Q: What does r2SCAN meta-GGA give for a V_O–NH complex near the m-HfO2(001)/a-SiO2 interface (2.0 Å into the amorphous SiO2 from interface 1) (remark: one site in one model; not checked against measurements)?
A: The binding energy (positive if bound) relative to a free NH radical (charge +2 before and after) is 1.75 eV, the binding energy (positive if bound) relative to a free NH radical (charge +1 before and after) is 4.45 eV, the binding energy (positive if bound) relative to a free NH radical (Fermi level at the VBM of monoclinic HfO2) is 3.03 eV and the binding energy (positive if bound) relative to a free NH radical (Fermi level at mid-gap of monoclinic HfO2) is 4.46 eV.